Crystal  Space group  Case  Functional  Remark  Energy of formation [eV]
AuCu3-type YIn3  Pm-3m  neutral Y vacancy, 32-atom cell, In-rich  DFT-PBEsol  doubtful: it includes the strain energy of another functional's geometry  0.8
TlInTe$_5$  I$\bar{4}$  neutral Te vacancy (VTe) (4-fold site), supercell size: 28 atoms, reference: pure elements  MACE-MPA-0 (machine-learned potential)  -  1.1
stishovite (SiO2)  P42/mnm  neutral O vacancy, 24-atom cell, O-rich  MACE-MPA-0 (machine-learned potential)  -  7.5
Heusler TiFe$_2$Sn  Fm$\bar{3}$m  neutral Sn vacancy (VSn), supercell size: 32 atoms, reference: pure elements  rSCAN  doubtful: it includes the strain energy of another functional's geometry  1.8
Pt3CuAl4  R3  neutral Cu vacancy, 32-atom cell, from the pure elements  PET-OMAD-S (machine-learned potential)  -  0.4
Hf$_2$ZrTiO$_8$  Cmm2  neutral O vacancy (VO) (site 4 of 4), supercell size: 24 atoms, reference: pure elements  MACE-MPA-0 (machine-learned potential)  -  5.1
Ag$_6$InSn  Pmm2  neutral Sn vacancy (VSn), supercell size: 32 atoms, reference: pure elements  r²SCAN+D3(BJ)-ATM  doubtful  -0.8
W$_4$Se$_5$Te$_3$  P1  neutral Se vacancy (VSe) (site 3 of 5), supercell size: 24 atoms, reference: pure elements  rVV10  -  3.0
Ga$_{13}$C$_2$  R$\bar{3}$m  neutral C vacancy (VC), gallium-rich, 30 atoms/cell  PET-OMat-S (machine-learned potential)  -  0.9
InGa$_5$As$_6$  Pmm2  neutral As self-interstitial (As$_\text{i}$), supercell size: 24 atoms, reference: pure elements  DFT-PBEsol  -  2.8
Heusler Ni$_2$ZnGe  -  neutral Ni on the Zn site (NiZn), supercell size: 32 atoms, reference: pure elements  DFT (LDA)  doubtful: it includes the strain energy of another functional's geometry  0.1
Rh$_3$Pb$_2$Se$_2$  R$\bar{3}$m  neutral Pb vacancy (VPb) (6-fold site), supercell size: 28 atoms, reference: pure elements  DFT-PBEsol  -  1.8
indium monosulfide  P$\bar{6}$m2  neutral S on the In site (SIn) (site 1 of 2), indium-rich, 32 atoms/cell  MACE-MPA-0+D3(BJ) (machine-learned potential)  -  3.7
potassium tetrachloroferrate(III)  P2$_1$/c  neutral interstitial O (O$_\text{i}$), supercell size: 24 atoms, reference: pure elements  DFT-PBEsol  -  0.4
Li$_2$TaNbO$_6$  R3  neutral Nb on the Li site (NbLi) (site 1 of 2), supercell size: 40 atoms, reference: pure elements  DFT-PBE  -  3.0
LaSbTe  P4/nmm  neutral Te vacancy (VTe), supercell size: 24 atoms, reference: pure elements  AM05  doubtful: it includes the strain energy of another functional's geometry  2.6
SnSi4C5  R3m  neutral Si vacancy (site 4 of 4), 40-atom cell, from the pure elements  DFT-PBEsol  -  7.0
HfZrO4  I41/a  neutral Zr interstitial, 24-atom cell, from the pure elements  DFT-PBE  doubtful: it includes the strain energy of another functional's geometry  4.0
Sb$_2$SSeI$_2$  Pmn2$_1$  neutral Sb on the S site (SbS), supercell size: 24 atoms, reference: pure elements  DFT (LDA)  doubtful: it includes the strain energy of another functional's geometry  1.5
YInV$_2$O$_8$  I$\bar{4}$  neutral vanadium vacancy (Vac$_\text{V}$) (site 2 of 2), supercell size: 24 atoms, reference: pure elements  rSCAN  doubtful: it includes the strain energy of another functional's geometry  16.1
Ga4S2SeTe  -  neutral antisite tellurium on the selenium sublattice (TeSe) in a sheet, 32-atom cell, from the pure elements  DFT-PBEsol  -  0.7
Be$_3$Ti  C2/m  neutral Ti vacancy (VTi) (16-fold site), beryllium-rich, 36 atoms/cell  r²SCAN+rVV10  doubtful: it includes the strain energy of another functional's geometry  2.3
CaPd$_2$P$_2$  I4/mmm  neutral P vacancy (VP), supercell size: 25 atoms, reference: pure elements  DFT-PBEsol  -  2.0
Mg$_3$Zn$_4$O$_7$  R3m  neutral O vacancy (VO) (site 4 of 7), supercell size: 42 atoms, reference: pure elements  DFT-PBE  -  5.3
GST124  R$\bar{3}$m  neutral Te on the Sb site (TeSb), supercell size: 28 atoms, reference: pure elements  DFT-r2SCAN  -  -0.1
HfZr$_2$TiO$_8$  Pm  neutral interstitial H (H$_\text{i}$), supercell size: 24 atoms, reference: pure elements  DFT-PBEsol  doubtful: it includes the strain energy of another functional's geometry  2.4
TaNbP$_2$  Imm2  neutral Nb vacancy (VNb), supercell size: 36 atoms, reference: pure elements  rev-vdW-DF2  doubtful: it includes the strain energy of another functional's geometry  4.4
CdHg$_3$Te$_4$  Pmm2  neutral Cd on the Hg site (CdHg) (site 1 of 4), supercell size: 32 atoms, reference: pure elements  DFT-PBEsol  -  -0.5
BiInAsSb  R3m  neutral Bi on the As site (BiAs), supercell size: 28 atoms, reference: pure elements  DFT-PBEsol  -  -0.1
lithium chromate(V)  Pmn2$_1$  neutral Li on the Cr site (LiCr), supercell size: 32 atoms, reference: pure elements  DFT-r2SCAN  doubtful: it includes the strain energy of another functional's geometry  6.4
Ti$_4$CN$_3$  R$\bar{3}$m  neutral Ti vacancy (VTi) (next to 3 C and 3 N), supercell size: 32 atoms, reference: pure elements  DFT-PBE  -  5.4
InCu$_7$O$_4$  C2/m  neutral O vacancy (VO) (3-fold site), supercell size: 24 atoms, reference: pure elements  DFT-PBEsol  -  2.2